Simulation summary

Compound & Symmetry & System & Theory & Remark & Result \\
\hline
amorphous In$_2$O$_3$ (a-In$_2$O$_3$) & - & O atom (bonded to 3 In; 2.00 Å from the defect) at an O vacancy (charge +2; the missing O was bonded to 4 In; nearest metals In at 2.2 Å, In at 2.4 Å, In at 2.4 Å, In at 2.7 Å and In at 4.0 Å) & HSE06 on r²SCAN geometries & such values missed their lab check; a learned potential made the glass & ¹⁷O quadrupole coupling C_Q (eQV_zz/h) 4.29 MHz \\
quartz (silicon(IV) oxide) & No. 154 & S on the O site, net spin 1 μB at charge +1 and 0 μB at charge 0 & DD-r²SCAN & such barriers missed their lab check, and real ones can be far lower & classical barrier for hole capture at charge state 0 (configuration-coordinate diagram) 1.07 eV; E$_b$ (Marcus), hole capture, q = 0 0.91 eV \\
hydroxylated α-Al2O3(0001), with 15.3 bridging OH per nm² & - & reaction O-H* + O-ZnEt* → (O)2Zn* + C2H6 (later ligand exchange; following O-H* + ZnEt2 → O-ZnEt* + C2H6; the grafted Zn is bonded to one O and two OH of the surface), 1.37 nm² cell & transition-state theory on RPBE//r²SCAN+rVV10 & r2SCAN+rVV10 missed its lab check on barriers & base-10 logarithm of the barrier-crossing rate constant in s⁻¹ at 100 °C -8.5; base-10 logarithm of the barrier-crossing rate constant in s⁻¹ at 200 °C -4.1; base-10 logarithm of the barrier-crossing rate constant in s⁻¹ at 300 °C -1.1; base-10 logarithm of the barrier-crossing rate constant in s⁻¹ at 400 °C 1.0 \\
amorphous InGaZnO$_4$ with a surface OH density of 6.9 nm⁻² & - & surface Zn atom (bonded to 3 O, and to F of the adsorbate; 1.4 Å below the adsorbate-free surface's top heavy atom) beside reacted NF3 (split into FNO (with O from the slab, with no bond to the surface), F (on Ga and Zn) and F (on Ga)), coverage 0.86 per nm² & r²SCAN+rVV10 & one small patch, and a learned potential made the glass; the surface is metastable, as it has a lower form; other products may be lower & d$_{min}$(Zn–O) 1.96 Å; distance from Zn to its farthest bonded O neighbor 2.00 Å; surface–adsorbate Zn–F bond length 1.91 Å \\